Simulation summary

a-InGaZnO (In:Ga:Zn = 1:4:1), O atom (neighbours Ga at 1.90 Å (which has 4 O), Zn at 1.99 Å (3 O), Zn at 2.12 Å (4 O), Ga at 2.34 Å (4 O); 2.42 Å from the defect) at an O vacancy (charge +1; the missing O was bonded to 2 Ga and 1 Zn; nearest metals Ga at 1.7 Å, Zn at 1.7 Å, Ga at 2.9 Å, Ga at 3.1 Å and Ga at 3.3 Å); r2SCAN meta-GGA (remark: not checked against measurements; a learned potential made the glass; this form is never the stable one in HSE06); isotropic ¹⁷O hyperfine coupling -153 MHz; principal ¹⁷O hyperfine value (smallest in size) -130 MHz; principal ¹⁷O hyperfine value (middle in size) -131 MHz; principal ¹⁷O hyperfine value (largest in size) -198 MHz
one S atom on free-standing monolayer 1H-MoS2 with two S vacancies, one in each face and as close as they can be; r²SCAN+rVV10 (remark: r2SCAN+rVV10 missed the one such barrier measured; bonds of the sheet break open; changing places with one of the sheet's atoms may be far easier); energy relative to the free atom (at the transition state for passing through) -3.30 eV; energy relative to an adatom on the pristine sheet (at the transition state for passing through) -1.30 eV
(110)-oriented α-PdCl₂, reaction Pd(NMe3)2* + 2 Cl* → Pd vacancy + PdCl2(NMe3)2(g) at a top Pd atom (originally bonded to 4 Cl), 1.55 nm² cell; rev-vdW-DF2//r²SCAN+rVV10 (remark: not checked against measurements; a state may be metastable); desorption energy of the etch product 2.15 eV
Ni2Si in Pnma, Cl migration by the interstitial mechanism, in the slowest direction, along [001]; RPBE + harmonic transition-state theory on rescaled r²SCAN geometries and vibrations (remark: not checked against measurements; the small cell strains the interstitial, raising its energy; the small cell strains the saddle, raising its energy; an unconverged hop may be higher; most of the impurity would be trapped at vacancies, so a measured diffusivity would be lower); log10 of the diffusivity in m²/s (100 °C) -16.3; log10 of the diffusivity in m²/s (400 °C) -12.0; log10 of the diffusivity in m²/s (800 °C) -10.1; activation energy of diffusion (Arrhenius slope at 400 °C) 0.70 eV; log10 of the diffusion prefactor D0 in m²/s (400 °C) -6.8
aqueous oxidation of the Si-Si bond of SiH(OSiH3)(SiH3)-SiH3 (a cluster model of silicon's native oxide) by H2SO5, 3 further explicit waters, etchant at 1 mol/L, its parts already together, multistep oxidation; PBE0-D3(BJ)/SMD//B3LYP-D4 (remark: this method missed its lab check); Gibbs energy of the reactant complex relative to the separated reactants (25 °C) 28.4 kJ/mol; Gibbs energy of the first transition state relative to the separated reactants (Si-O forms and H transfer, 25 °C) 103.6 kJ/mol; Gibbs energy of the intermediate relative to the separated reactants (adduct, 25 °C) 84.6 kJ/mol; Gibbs energy of the second transition state relative to the separated reactants (Si-O forms, Si-Si breaks, O-O breaks and H transfer, 25 °C) 94.6 kJ/mol; Gibbs energy of the product complex relative to the separated reactants (25 °C) -482.2 kJ/mol
one Ne atom on free-standing graphene with a divacancy whose 4 rim atoms each carry one H, at the transition state for passing through; r²SCAN+rVV10; distance from the sheet's mid-plane 0.00 Å; lateral distance from the defect's centre 0.00 Å; Bader charge of Ne -0.05 e; shortest distance from the guest Ne to the sheet's C 2.25 Å; shortest distance from the guest Ne to the sheet's H 1.91 Å; widening of the opening (mean in-plane move of the nearest C atoms away from the guest) 0.09 Å
GaP (F-43m) with Si replacing 1.56% of the Ga atoms (3.9×10²⁰ cm⁻³), periodic array of neutral dopants, at the undoped r2SCAN lattice; r2SCAN meta-GGA (remark: the same calculation in HSE06 missed its lab check); change from spin-orbit coupling in the optical effective mass (undoped host with as many electrons in rigid bands) 0.0 %
amorphous Al₂O₃ surface with OH at an areal density of 7.2 nm⁻², C atom (in C16H41HfN4; bonded to 3 H and C; one of 8 alike) of reacted Hf(NEt2)4 (turned into C16H41HfN4 (with H from the slab, on O)), coverage 0.45 per nm²; r²SCAN on r²SCAN+rVV10 geometries (remark: one small patch, and a learned potential made the glass; the surface is metastable, as it has a lower form; other products may be lower); Bader charge of C (ground state) -0.02 e; Bader charge of C (with the core hole, counting its charge) -1.09 e; adsorbate's gain of Bader electrons with the core hole (which overstates the charge transfer) 0.08; range of the initial-state C 1s shifts over the like atoms (highest less lowest) 0.48 eV
CH₃CHI on the Rh(111) surface at a hexafluoroacetylacetonate precoverage of 1.3 nm⁻², 1.57 nm² cell, hfac: hexafluoroacetylacetonate; rev-vdW-DF2 (remark: this method missed its lab check on clean surfaces); formation energy (against CH4(g), HI(g) and H2(g)) 0.07 eV
Ga1 N1, Mn_Ga–O_N center, charge 0, spin 5/2, about Cs symmetry, nucleus: Ga with 4 N at 1.90 to 1.96 Å, 3.19 Å from the atom with the most spin, mean of 2 alike; r²SCAN on HSE06 geometries; quadrupole coupling eQVzz/h of ⁶⁹Ga -10.8 MHz; net spin on the atom (in its Voronoi cell) 0.012 electrons
Pca2₁ ZrO₂ with 12.5% Eu on cation sites, compensated by vacancies on 3.12% of O sites, stress-free, one quasi-random Zr28Eu4O62 cell; r2SCAN meta-GGA (remark: a more distorted form of the stress-free polar phase is lower); mean static permittivity (at fixed strain) 27.3; static permittivity along the long axis a (at fixed strain) 21.5; static permittivity along b (at fixed strain) 27.4; static permittivity along the polar axis c (at fixed strain) 33.2
amorphous In-Zn oxide (In:Zn = 1:2), O atom (bonded to 1 In and 3 Zn; 3.73 Å from the defect) at an O vacancy (charge 0; the missing O was bonded to 2 In and 1 Zn; nearest metals In at 1.6 Å, Zn at 1.6 Å, In at 2.1 Å, Zn at 2.9 Å and Zn at 3.2 Å); r2SCAN meta-GGA (remark: not checked against measurements; a learned potential made the glass; with the core hole its sign may differ); initial-state O 1s binding-energy shift (relative to its element's mean in the defect-free film) -0.08 eV; initial-state O 1s binding-energy shift (relative to the same atom without the defect) 0.05 eV
CoSi2 in Fm-3m, Sc on Co's site, rich limits set by the pure elements or spontaneous vacancies, ignoring other compounds; RPBE on r²SCAN geometries (remark: not checked against measurements); solution energy (Co-rich, Sc from bulk Sc) 2.91 eV; solution energy (Si-rich, Sc from bulk Sc) 1.67 eV
substitutional N on an O site near the amorphous SiO₂/amorphous InGaZnO₄ interface, 0.3 Å into the amorphous SiO2 from interface 1, at a site bonded to 1 In + 1 Si + 1 Zn; HISS (remark: one site in one model; a metastable level in HSE06; a nearby site is lower; a lower state of another sort isn't counted; includes a wider rearrangement of the stack; not converged with the cell's size; an unsure charge correction; its depth differs with its charge; the same calculation in HSE06 missed its lab check); transition level above valence band of amorphous InGaZnO4 (+5/+4) 2.64 eV; transition level above valence band of amorphous InGaZnO4 (+4/+3) 1.90 eV
adsorbate-free Ir(111), band of the symmetric N-C stretch of CH3 bonded to N (4 modes per cell) at the reacting site after the step Ti(NMe2)4 → Ti(NMe2)3* + NMe2*, 1.0 nm² cell; rev-vdW-DF2 (remark: not checked against measurements; the product may have lower forms); infrared intensity (per cell, field normal to the surface) 45 km/mol
a-InGaZnO (In:Ga:Zn = 4:1:1), In atom (bonded to 6 O at 2.08 to 2.54 Å), defect-free, quenched sample 7; LAK on r²SCAN geometries (remark: such values missed their lab check, which had only other elements; a learned potential made the glass); quadrupole coupling C_Q of ¹¹⁵In 202 MHz
3C-SiC, Cu_C, neutral, 3 unpaired electrons; r2SCAN meta-GGA; distance from Cu to Si (the 4 nearest Si) 2.12 Å; stretching force constant between Cu and Si (the 4 nearest Si) 12.5 eV/Å²
amorphous In-Ga-Zn oxide (In:Ga:Zn = 5:1:6), Zn atom (bonded to 4 O at 1.92 to 2.03 Å) (the higher in coupling of 2 such), defect-free, quenched sample 6; LAK on r²SCAN geometries (remark: such values missed their lab check; a learned potential made the glass); quadrupole coupling C_Q of ⁶⁷Zn 12.7 MHz
non-crystalline Ga-Zn oxide of metal composition Ga:Zn = 1:5, O atom (bonded to 4 Zn; 2.81 Å from the defect) at an O vacancy (charge 0; the missing O was bonded to 1 Ga and 3 Zn; nearest metals Zn at 1.5 Å, Zn at 1.6 Å, Zn at 1.6 Å, Ga at 2.6 Å and Zn at 3.2 Å); HSE06 on r²SCAN geometries (remark: such values missed their lab check; a learned potential made the glass); quadrupole coupling C_Q of ¹⁷O 1.36 MHz
fluorinated ZnO(10-10) (wurtzite) with F at 11.9 per nm², surface F atom (bonded to 3 Zn; 3.0 Å below the adsorbate-free surface's top heavy atom; one of 2 alike) beside reacted BCl3 (split into BCl2 (on O) and Cl (on Zn)), coverage 0.75 per nm²; r²SCAN on r²SCAN+rVV10 geometries (remark: the surface is metastable, as it has a lower form; other products may be lower); Bader charge of F (ground state) -0.79 e; Bader charge of F (with the core hole, counting its charge) -0.08 e; range of the initial-state F 1s shifts over the like atoms (highest less lowest) 0.25 eV
hexagonal La₂O₃, F_O–Zr_La center, charge -1, spin 1/2, on the O site with 6 La at a mean 2.73 Å, about C1 symmetry, nucleus: La with 7 O at 2.31 to 2.78 Å, 6.68 Å from the atom with the most spin; PBEsol on HSE06 geometries (remark: the cell is far too small for this state); net spin on the atom (in its Voronoi cell) 0.006 electrons
dication [Zr(C₂H₃O₃)(OH)(H₂O)₅]²⁺ in water, dodecahedral, singlet, ligand bound by 1 alcohol OH and 1 carboxyl O, protonated at coordinated alcohol O; ligand, in any protonation state: glycolate; ωB97M-V/SMD//B3LYP-D4 with no outer waters; intrinsic atomic orbital charge on Zr 1.79 e; intrinsic atomic orbital charge on the glycolate ligand -0.41 e; intrinsic atomic orbital charge on the hydroxide ligand -0.40 e; mean intrinsic atomic orbital charge per water ligand 0.20 e; intrinsic atomic orbital charge on the most positive H 0.448 e
lone N adatom on an octahedrally coordinated (1T) PtS₂ monolayer; HSE06//r²SCAN+rVV10 (remark: the same calculation in r2SCAN+rVV10 missed its lab check on barriers; the adatom is metastable, as it's lower once it enters or rearranges the surface; it may sink or react before it hops); hopping diffusion barrier in the easiest direction 1.870 eV
TiN(111)/a-HfO₂/TiN(111) (+5.2 O/nm²), O atom (bonded to 2 Hf at 2.06 to 2.33 Å and 3 Ti at 2.22 to 2.36 Å; 1.4 Å outside the electrode's outer plane) in a stack; r2SCAN meta-GGA (remark: one small model of the interface; the stack has a lower, rebuilt form); Bader charge of O (ground state) -1.43 e